crystal; method; dipole moment [D]; orbital energy of the HOMO [eV]; calculated frontier orbital energy gap [eV]; vibrational zero-point energy [kJ/mol]; absolute entropy at 298 K (standard state) [J/(mol K)]; ω of the strongest IR band (harmonic) [cm-1]
gaseous [MgMe2]2; PBE0-D3(BJ); 0.02; -6.64; 5.90; 362.7; 486; 581